First-principles data

* hydrogen-terminated germanium (111) with one Ge-H bond per top-layer atom, etch step (*Ge)GeH2F + HCl(g) → *GeH + GeH2ClF(g) (HCl breaking the last Ge-Ge back bond), supercell cross-section 1.25 nm²: RPBE//r²SCAN+rVV10 (remark: r2SCAN+rVV10 missed its lab check on barriers) E_act (adsorbed reactants → TS) 1.60 eV, ΔE‡ measured from the separated reactants 1.54 eV, energy barrier for the back reaction from the adsorbed product complex 1.74 eV
* a-SiO2 surface with OH coverage of 4.1 nm⁻², etch step (*O)Si(OH)3 + H2O(g) + NH3(g) → *OH + NH3(g) + Si(OH)4(g) (H2O breaking the last Si-O back bond, with NH3 as the proton's relay; once the site has reacted with 2 H2O), at the Si atom initially coordinated to four O atoms at 1.60, 1.61, 1.63 and 1.64 Å, breaking the 1.63 Å bond, 1.45 nm² supercell: HSE06-D3(BJ)//r²SCAN+rVV10 with a CCSD(T) cluster correction (remark: r2SCAN+rVV10 missed its lab check on barriers; a higher saddle may lie on the way; one patch of a glass that a learned potential made; one site of one small amorphous model; the reference surface relaxed to a lower form; the surface is metastable, as it has a lower form) E_act (adsorbed reactants → TS) 1.34 eV, ΔE‡ measured from the separated reactants 0.01 eV, ΔE‡_rev (from an intermediate) 1.05 eV, maximum energy increase from any state to any later state along the reaction path, counting desorption 2.29 eV